Calculated properties

* Bi2P4O13 (C2/c), Li(i): r2SCAN with HSE06 band edges N_unpaired (q = +1) 0.00, N_unpaired (q = 0) 1, N_unpaired (q = -1) 0.00
* WO3 (P21/c), interstitial B: r2SCAN with HSE06 band edges (remark: further charges may be stable) N_unpaired (q = +3) 0.00, N_unpaired (q = +2) 1
* HgCd2S3 (Cmc2_1), Va(Hg): r2SCAN+rVV10 with HSE06 band edges (remark: further charges may be stable) N_unpaired (q = +2) 0.00, N_unpaired (q = 0) 0.00, N_unpaired (q = -1) 1, N_unpaired (q = -2) 0.00
* (H3O)LiSO4 (Pna21), N on O's site, site 4a at 0.01 0.3 0.47: r2SCAN with HSE06 band edges N_unpaired (q = +1) 0.00, N_unpaired (q = 0) 1, N_unpaired (q = -1) 0.00